Simulation summary

r2SCAN meta-GGA run on P-segregated Ru(0001)/α-quartz SiO2(0001) coincidence interface, O-terminated, lowest-energy interstitial site, 1 solute per 0.82 nm², 13:4 surface-cell coincidence, twist 13.9°, SiO2 strain -0.9% and -0.9% (remark: not checked against measurements; an idealized interface, with no sites tried inside the SiO2) finished: segregation energy relative to a substitutional site in bulk Ru (negative = favorable segregation) = -2.22 eV